DFT results

melt-quenched amorphous InGaZnO$_{4}$ (quench rate 270 K/ps), Ga atom (bonded to 4 O; 1.55 Å from the defect) at an O vacancy (charge +2; the missing O was bonded to 1 In and 2 Ga; nearest metals Ga at 1.6 Å, Ga at 2.1 Å, In at 2.3 Å, In at 3.3 Å and Zn at 3.6 Å) by LAK on r²SCAN geometries (remark: such values missed their lab check; a learned potential made the glass; includes a lasting rearrangement of the glass) → quadrupole coupling C_Q of ⁷¹Ga -14.4 MHz